## IrRh2Pt(110) surface (P4/mmm), film 5.7 angstroms in thickness
r2SCAN meta-GGA results
surface energy per unit area: 2.63 J/m^2

## In2SeS4 (I4/m)
HSE06 hybrid DFT results
atomic volume: 25.2 Å^3/atom

## HfTiTaPd(110) surface (P4mm), film 6.8 angstroms in thickness
DFT-LDA results
workfunction: 3.97 eV

## Hf5ZrCO2 (Cm)
LAK results
remark: doubtful: it includes the strain energy of another functional's geometry
E_f: -1.45 eV/atom

## ZrTi2N2O3 (C2/m), C(N) defect (next to 4 Ti), on 1 of 12 sublattice sites
DFT (PBEsol) results
net spin magnetic moment per cell: 1 μB
largest on-site spin moment: 0.401 μB

## NaCl-type gallium telluride
SG4 results
remark: doubtful
electronic density of states near the Fermi level (within about 0.4 eV): 0.465 states/eV per atom

## BaPdP (I41md), (100) surface, 10.9 Å film
r2SCAN meta-GGA results
surface energy per unit area: 0.88 J/m^2

## Pd2CoNi3Sn8 (P1)
MACE-MPA-0 (machine-learned potential) results
polycrystalline shear modulus in the Voigt-Reuss-Hill approximation: 41.59 GPa
modulus of elasticity (Hill average): 109.1 GPa
largest normal-mode wavenumber at the simulation cell's Brillouin-zone center: 204.1 cm-1
mixing energy relative to PdNi2Sn4 and PdCo2Sn4 in the C2/m structure: -1.379 meV atom⁻¹
ν_H: 0.311
polycrystalline longitudinal elastic wave velocity v_l: 4.190 km s⁻¹

## Co3Ni(111) surface (Pm-3m), film 6.0 angstroms in thickness
DFT-LDA results
workfunction: 5.19 eV

## MgAu4CuAl2(10-10) surface (R-3m), film 3.9 angstroms in thickness
HSE12 results
electronic density of states near the Fermi level (within about 0.2 eV): 0.241 states/eV per atom

## SrMgGaGe2(100) surface (I-4m2), film 8.6 angstroms in thickness
DFT (PBEsol) results
average nearest-neighbour interatomic distance: 2.754 Å
film thickness (nucleus to nucleus): 6.782 Å
separation of the closest pair of atoms: 2.540 Å

## Ag5Se2S (Imm2)
DFT (PBEsol) results
electronic density of states near the Fermi level (within about 0.2 eV): 0.500 states/eV per atom
polycrystalline shear modulus in the Voigt-Reuss-Hill approximation: 11.37 GPa
modulus of elasticity (Hill average): 31.64 GPa
ν_H: 0.391
polycrystalline longitudinal elastic wave velocity v_l: 2.950 km s⁻¹
polycrystalline transverse sound velocity: 1.247 km s⁻¹

## manganese aluminum (Pm-3m)
PBEsol+DMFT results
largest local d moment surviving at long times in the paramagnet: 1.961 μB
maximum equal-time d-shell moment: 2.568 μB
quasiparticle mass renormalization: 4.283

## Hf2ZrNi(110) surface (P4/mmm), film 4.5 angstroms in thickness
r2SCAN meta-GGA results
surface energy per unit area: 1.66 J/m^2

## YCuPbS3 (Pnma), Bi(Pb) defect, on 1 of 8 sublattice sites
HSE06 hybrid DFT results
energy of substitution: 1.78 eV

## C14 Laves phase ScTc2 (P6_3/mmc), Mg(Sc) defect, on 1 of 12 sublattice sites
PET-MAD-S 1.6 (machine-learned potential) results
energy of substitution: 1.23 eV